DFT results

Calculations on the reaction Ru(acac)* + O* → Ru(CH3C(O)CHC(CH2)O)* + OH* on Ru(10-15) (acac: acetylacetonate) with optB88-vdW//rev-vdW-DF2 (remark: the same calculation in rev-vdW-DF2 missed its lab check) yield an activation barrier from the separately adsorbed reactants of 1.51 eV. Calculations on Ge-H cleavage by H2O(l) in Ge(OH)3-H (associative route in pure H₂O, 3 explicit waters in addition to the reactants) with LC-ωPBE-D3(BJ)/SMD//B3LYP-D4 (remark: this method missed its lab check; ωB97M-V's barriers for Ge and SiGe are far above those from measured etch rates) yield a Gibbs energy barrier at 25 °C (largest rise from the reactants or any minimum reached first) of 148.1 kJ/mol and a log10 of the Eyring rate per bond in s⁻¹ (25 °C, in pure water) of -13.2.